Computed values

hafnium zirconate (#7), Zn(Hf) defect, polar orthorhombic phase, Hf and Zr in alternate (001) planes, charge -1, spin 1/2, about C1 symmetry, nucleus: Hf with 7 O at 2.02 to 2.26 Å, 2.26 Å from the atom with the most spin by DFT-HSE06 (remark: this charge is never the stable one; the isotropic part lacks core polarization) -> isotropic ¹⁷⁷Hf hyperfine coupling a -15.2 MHz, axial ¹⁷⁷Hf hyperfine coupling b (A∥ = a + 2b) -0.68 MHz
orthorhombic hafnium(IV) oxide (#29), (F(O)–C(O)) defect complex, charge 0, spin 1/2, on the O site with 3 Hf at a mean 2.10 Å and the O site with 4 Hf at a mean 2.18 Å, about C1 symmetry, nucleus: Hf with 6 O at 2.04 to 2.29 Å and 1 C at 2.23 Å, 2.23 Å from the atom with the most spin by DFT-HSE06 (remark: this charge is never the stable one; the electron may be partly the host's own; the isotropic part lacks core polarization) -> isotropic ¹⁷⁷Hf hyperfine coupling a 50.7 MHz, axial ¹⁷⁷Hf hyperfine coupling b (A∥ = a + 2b) 6.64 MHz
hafnon (hafnium(IV) silicate), Ni(Hf) defect, charge -2, spin 1, about C2v symmetry, nucleus: Hf with 8 O at 2.06 to 2.31 Å, 3.43 Å from the atom with the most spin, mean of 2 alike by r2SCAN on HSE06 geometries (remark: hardly checked against measurements for such a metal; the isotropic part lacks core polarization) -> isotropic ¹⁷⁷Hf hyperfine coupling a -1.44 MHz, axial ¹⁷⁷Hf hyperfine coupling b (A∥ = a + 2b) 0.10 MHz